Computed values

Q: What does SevenNet-0 (machine-learned potential) give for orthorhombic In5N2PAs2 in Imm2, #44?
A: The elastic Debye temperature is 220.7 K.

Task: estimate the TM result for the tetragonal Yb-Ga-Al compound YbGa2Al2 (100) surface in I4/mmm, #139 (4.1 Å thick film) (remark: doubtful: the cell isn't fully relaxed).
Answer: surface energy 1.24 J/m²

Q: What does r2SCAN give for the point defect H_i[0] in triclinic Ti2V8GeSi5 in P1, #1 (32-atom simulation cell)?
A: The density of states within about 0.4 eV of the Fermi level is 0.708 states/eV per atom.

Q: What does r2SCAN give for hexagonal Sc-Ru-Ir-Al compound Sc3Ru2IrAl3 in P-62m, #189?
A: The density of states within about 0.4 eV of the Fermi level is 0.630 states/eV per atom.

Q: What does HSE06 give for Mn substituting for Mo (site 2 of 3) in TiMo3Ga2C2 in P3m1 (1 in 12) (remark: doubtful)?
A: The substitution energy is 0.05 eV.

Task: estimate the r2SCAN result for the rhombohedral Ir-Co compound IrCo (10-11) surface in R-3m, #166 (4.5 Å thick film).
Answer: surface energy 2.53 J/m²

Q: What does r2SCAN give for Ga substituting for Ti in a sheet of HfTiSSe3 (1 in 6)?
A: The substitution energy is 3.17 eV.

Q: What does r2SCAN give for the point defect Y_Ta in orthorhombic tantalum oxide Ta2O5 in Cmmm, #65 (on 1 of 8 sublattice sites)?
A: The lattice constant a is 3.881 Å, the lattice constant b is 13.19 Å, the lattice constant c is 3.881 Å, the mean distance from the doped site to its 6 nearest neighbours is 2.227 Å and the change in volume per atom is 2.596 %.

Task: estimate the optPBE-vdW result for monoclinic Nb-V-Au compound NbVAu10 in C2/m, #12 (remark: not the ground state).
Answer: density of states within about 0.4 eV of the Fermi level 0.731 states/eV per atom, spin polarisation near the Fermi level 15.42 %, largest spin moment on one atom 2.361 μB and energy of mixing from NbAu5 and VAu5 in the Cmmm structure -2.749 meV/atom

Q: What does PBEsol give for the orthorhombic MnSbS2Cl (010) surface in Pnma, #62 (5.7 Å thick film) (remark: not the ground state)?
A: The surface energy is 0.58 J/m².

Task: estimate the r²SCAN+D3(BJ) result for a sheet of PtTe2 in P63mc (2 layers).
Answer: cleavage energy 0.52 J/m²

Task: estimate the PBEsol result for tetragonal Pt-Au-Zn compound Pt2AuZn3 in P4/mmm, #123.
Answer: elastic constant C33 194.8 GPa, elastic constant C44 60.60 GPa, Poisson's ratio (Hill average) 0.375, longitudinal speed of sound in a polycrystal 3.995 km/s, transverse speed of sound in a polycrystal 1.785 km/s and elastic Debye temperature 246.2 K

Task: estimate the LDA result for the (10-10) surface of KCrS2 in P-3m1 (12.4 Å film).
Answer: largest spin moment on one atom 2.934 μB

Task: estimate the HSE06 result for the point defect Zr_Ag[0] in monoclinic Zr-Au-Ag compound ZrAu6Ag in C2/m, #12 (relative to the pure elements, supercell of 32 atoms) (remark: doubtful: it includes the strain energy of another functional's geometry).
Answer: formation energy -1.25 eV

Q: What does r²SCAN+D3(BJ)-ATM give for the (11-20) surface of RbScTe2 in R-3m (10.6 Å film)?
A: The calculated smallest direct gap is 1.220 eV.

Task: estimate the PBEsol result for rhombohedral rubidium indium bismuth iodide Rb2InBiI6 in R3, #146.
Answer: elastic constant C33 12.76 GPa, elastic constant C44 7.82 GPa, highest zone-centre vibration of the computed cell 107.5 cm⁻¹, Poisson's ratio (Hill average) 0.351, longitudinal speed of sound in a polycrystal 2.050 km/s and transverse speed of sound in a polycrystal 0.982 km/s